Compound, Space group, System, Method, Remark, Isotropic ²⁵Mg hyperfine coupling a [MHz], Axial ²⁵Mg hyperfine coupling b (A∥ = a + 2b) [MHz]
wurtzite AlN, -, "C_N–Mg_Al pair, charge 0, spin 1, about Cs symmetry, nucleus: Mg with 3 N at 1.99 Å and 1 C at 2.24 Å, part of the defect, 2.24 Å from the atom with the most spin", PBEsol on HSE06 geometries, the ground state is unsure; the isotropic part lacks core polarization, -0.12, -1.39
4H-CSi, -, "Mg_Si–Sc_Si pair, 4H polytype, charge -1, spin 1, on the hexagonal site of Si and the quasi-cubic site of Si, about C1 symmetry, nucleus: Mg with 4 C at 2.06 to 2.14 Å, part of the defect, 2.09 Å from the atom with the most spin", r²SCAN on HSE06 geometries, the ground state is unsure; the isotropic part lacks core polarization, 4.10, -1.49
magnesium oxide MgO, "Fm-3m, no. 225", "N_O–N_O pair, charge -1, spin 1/2, about D2h symmetry, nucleus: Mg with 5 O at 2.11 to 2.13 Å and 1 N at 2.12 Å, 2.12 Å from the atom with the most spin, mean of 4 alike", DD-PBE0 on HSE06 geometries, the isotropic part lacks core polarization, -2.87, -0.83
wurtzite GaN, P63mc, "Mg on Ga's site next to Mn on Ga's site, charge 0, spin 3/2, about Cs symmetry, nucleus: Mg with 4 N at 2.02 to 2.12 Å, part of the defect, 3.18 Å from the atom with the most spin", r²SCAN on HSE06 geometries, the isotropic part lacks core polarization, -0.74, -0.14